(101) surface of α-cristobalite SiO2 with a single-silanol density of 4.9 nm⁻², W atom (bonded to 2 O and 2 Cl, and to O of the surface) of intact adsorbed WO2Cl2, coverage 0.61 × 10¹⁴ cm⁻² | r2SCAN+rVV10 | shortest W–O bond length 1.69 angstrom | longest W–O bond 1.72 angstrom | length of the W–Cl bond 2.26 angstrom | d(W–O_surf) 2.47 angstrom | height relative to the topmost heavy atom of the surface before adsorption 1.8 angstrom
(110) surface of tungsten with a 2×1 superstructure of oxygen in threefold hollows at half-monolayer coverage, surface W atom (bonded to 2 O and 10 W, and to N of the adsorbate; 1.1 Å below the adsorbate-free surface's top heavy atom) beside the adsorbed product of the step NH3 → NH2* + H* (NH3 dissociates at a bond to H), coverage 0.88 × 10¹⁴ cm⁻² | r2SCAN+rVV10 (remark: the product may have lower forms) | shortest W–O bond length 2.05 angstrom | longest W–O bond 2.13 angstrom | minimum W–W bond length 2.64 angstrom | longest W-W bond distance 3.22 angstrom | distance from surface W to the bonded N atom of the adsorbate 2.15 angstrom